Computed values

dissociation of adsorbed AlH3(N(CH3)3) into adsorbed AlH3 and adsorbed N(CH3)3 on Rh(111) / rev-vdW-DF2 (remark: it probably has a faster way to split) / Al-N distance in the transition state (breaking bond) 3.30 Å / magnitude of the transition state's imaginary frequency (rigid slab) 60 cm-1 / net Bader charge on the adsorbate in the transition state 0.81 e / zero-point correction to the forward barrier -0.11 eV
reaction Al(CH3CH(CH2)CH3)(iPr-amd)* → Al(CH3CH(CH2)CH3)* + iPr-amd* on Al/Ni-terminated NiAl(110), iPr-amd: N,N'-diisopropylacetamidinate / rev-vdW-DF2 (remark: the saddle has no imaginary mode on a rigid slab; DFT didn't follow the whole path) / Al-N distance in the transition state (breaking bond) 3.67 Å / net Bader charge on the adsorbate in the transition state -0.14 e / zero-point correction to the forward barrier -0.03 eV
reaction Al(N(CH3)2)(EtCp)* → Al(EtCp)* + N(CH3)2* on Al/Ir-terminated IrAl(110) / rev-vdW-DF2 (remark: the barrier may be far too high, as the path may not begin at the reactant's lowest pose) / Al-N distance in the transition state (breaking bond) 2.78 Å / magnitude of the transition state's imaginary frequency (rigid slab) 147 cm-1 / net Bader charge on the adsorbate in the transition state 0.51 e / zero-point correction to the forward barrier 0.02 eV
the reaction Al(N(CH3)2)Cl2* → AlCl2* + N(CH3)2* on Al-terminated RuAl(100) / rev-vdW-DF2 / Al-N distance in the transition state (breaking bond) 3.12 Å / magnitude of the transition state's imaginary frequency (rigid slab) 147 cm-1 / net Bader charge on the adsorbate in the transition state -0.56 e / zero-point correction to the forward barrier -0.06 eV
the reaction AlH(N(CH3)3)* → AlH* + N(CH3)3* on W(110) / rev-vdW-DF2 / Al-N distance in the transition state (breaking bond) 3.18 Å / magnitude of the transition state's imaginary frequency (rigid slab) 69 cm-1 / net Bader charge on the adsorbate in the transition state 0.30 e / zero-point correction to the forward barrier -0.10 eV
the reaction Al(iPr-amd)* → Al* + iPr-amd* on Cu(111), iPr-amd: N,N'-diisopropylacetamidinate / rev-vdW-DF2 / Al-N distance in the transition state (breaking bond) 3.69 Å / magnitude of the transition state's imaginary frequency (rigid slab) 42 cm-1 / net Bader charge on the adsorbate in the transition state 0.26 e / zero-point correction to the forward barrier -0.03 eV
dissociation of adsorbed Al(N(CH3)2)(C2H5) into adsorbed Al(C2H5) and adsorbed N(CH3)2 on Al/Sc-terminated Al3Sc(111) / rev-vdW-DF2 (remark: the saddle has no imaginary mode on a rigid slab) / Al-N distance in the transition state (breaking bond) 3.23 Å / zero-point correction to the forward barrier -0.05 eV
the reaction Al(Me-amd)* → Al* + Me-amd* on Ru(0001), Me-amd: N,N'-dimethylacetamidinate / rev-vdW-DF2 / Al-N distance in the transition state (breaking bond) 2.67 Å / magnitude of the transition state's imaginary frequency (rigid slab) 137 cm-1 / net Bader charge on the adsorbate in the transition state 0.57 e / zero-point correction to the forward barrier 0.00 eV